Calculated properties

* bare Cu2O(111), O atom (bonded to H and C) of intact adsorbed HCOOH, coverage 0.81 per nm²: r²SCAN ΔSCF on r²SCAN+rVV10 geometries (remark: its lab check passed, but had no case like this; another termination may be more stable; the surface is metastable, as it has a lower form; partly dissociated, with a bond stretched by over 18%; includes a rearrangement of the slab) initial-state contribution to the O 1s core-level shift relative to the substrate peak 0.20 eV